Simulation summary

crystal & case & method & remark & energy to move that O into the electrode [eV] \\
\hline
short-circuited MoSi$_2$/o-HfO$_2$/MoSi$_2$ heterostructure (polar Pca2_1 phase, Si-terminated electrodes, all layers (001)-oriented) & 8 cation planes thick, tetragonal MoSi2 strained to fit the film, abrupt single-domain model, polarization counted from cubic fluorite, polarized from bottom to top, with one O moved from the film's outermost layer into the electrode at the bottom interface, one per 52 Å², neutral cell & PBEsol on r²SCAN+rVV10 geometries & the same calculation in r2SCAN+rVV10 missed its lab check & 3.54 \\